First-principles data

Mg2MoO5 in Cc
functional: r2SCAN
theoretical minimum vertical gap between the valence and conduction bands: 3.14 eV

Be$_4$Ba$_4$Si$_{19}$ in No. 217
functional: r2SCAN
theoretical minimum vertical gap between the valence and conduction bands: 0.71 eV

PdSiS3 in Pbam
functional: HSE06
theoretical band gap E$_g$: 2.39 eV

Bi$_2$TeO$_6$ in No. 64
functional: the RPA on the volume (on r²SCAN's orbitals)
RPA atomic volume: 13.27 Å^3/atom

Al$_3$BiTe$_6$ in No. 193
functional: r²SCAN+rVV10
magnetic moment per atom: 0.00 μ_B/atom

(0001)-oriented InLiNaGe surface in No. 164
functional: r2SCAN
surface energy: 0.21 J/m2

Fe4Rh3Ir9 in P4/mmm
functional: r2SCAN
theoretical density: 17.20 g cm⁻³
decomposition energy ΔE$_d$ (compound minus competing phases): 53 meV atom⁻¹
cohesive energy: 6.27 eV/atom
density of states at the Fermi energy: 0.69 per eV per atom

Co10SnB3 in Fm-3m
functional: PBEsol+DMFT at 600 K with a fixed double counting
smaller of the magnetic-ion shares of the valence and conduction band edge states in DMFT, taken as 0 when no gap exists or a wide band sets it: 0.00 %
DMFT average long-lived local moment per Co atom: 0.49 μB

TiSi$_2$N$_4$ in No. 12
functional: r2SCAN
E$_f$: -1.32 eV/atom

VMg$_2$O$_4$ in No. 8, element: O
functional: r²SCAN, initial state alone
mean initial-state O 1s core-level binding energy: 529.00 eV
span of 1s core-level energies over all oxygen sites without final-state effects: 1.44 eV

SiTeSe in No. 166
functional: r²SCAN+rVV10
magnetic moment per atom: 0.00 μ_B/atom

NbCrO$_5$ in No. 4
functional: r²SCAN+U+rVV10
volume per atom: 11.6 Å^3/atom

NiZrP$_2$ in No. 129
functional: r2SCAN
B$_0$: 161 GPa

PtNiZnMgS$_4$ in No. 6
functional: r²SCAN+rVV10
maximum on-site magnetic moment: 1.34 μB
magnetic polarization J: 0.00 T
modulus of the electron spin polarization P(E$_F$): 0.00 %
energy by which FM order is favored over the best competing order: -208 meV per magnetic atom

Sn$_2$ZnSiO$_5$ in No. 1
functional: r²SCAN+rVV10
magnetic moment per atom: 0.00 μ_B/atom

Cu$_5$OsTi$_{16}$Te$_2$ in No. 1
functional: HSE06+D3
volume per atom: 15.1 Å^3/atom

ZrPtGe in Pnma
functional: r²SCAN+D4
theoretical band gap E$_g$: 0.00 eV

PtY$_2$Se$_5$ in No. 11
functional: r²SCAN+rVV10
volume per atom: 26.3 Å^3/atom

Fe$_4$MoTa in No. 216
functional: r2SCAN
theoretical density: 10.47 g cm⁻³
decomposition energy ΔE$_d$ (compound minus competing phases): 77 meV atom⁻¹
cohesive energy: 5.37 eV/atom
density of states at the Fermi energy: 0.55 per eV per atom

Al$_2$BeGeN$_4$ in No. 7
functional: HSE06
E$_f$: -1.08 eV/atom

Co3Ni4Ge in R-3m
functional: r2SCAN
theoretical density: 9.23 g cm⁻³
decomposition energy ΔE$_d$ (compound minus competing phases): 114 meV atom⁻¹
cohesive energy: 4.60 eV/atom
density of states at the Fermi energy: 0.95 per eV per atom

Mo$_3$Fe$_4$O$_{15}$ in No. 146
functional: r²SCAN+U
remark: the magnetic order is undecided
magnetic moment per atom: 0.00 μ_B/atom

(11$\bar{2}$0)-oriented Ca$_3$N$_2$ surface in No. 167
functional: r2SCAN
surface energy: 1.07 J/m2

Mg2(BO3)(OH) in P21
functional: r²SCAN+rVV10
volume per atom: 12.0 Å^3/atom